monoclinic Nb₂PbO₆ in C2/c, No. 15; MACE-MPA-0 (machine-learned potential); VRH shear modulus G: 41.49 GPa; Young's modulus (Voigt–Reuss–Hill average): 106.6 GPa; Poisson's ratio (Voigt–Reuss–Hill average): 0.284; polycrystalline longitudinal elastic wave velocity vl: 4.595 km/s; polycrystalline shear wave velocity: 2.522 km/s; Debye temperature ΘD from the average sound velocity: 348.7 K; vs experimental value: Nb2PbO6 (Amm2): Young's modulus 60 GPa (poled ceramic, along poling axis), longitudinal speed of sound 2.75 km/s (ceramic, thickness direction of transducer element)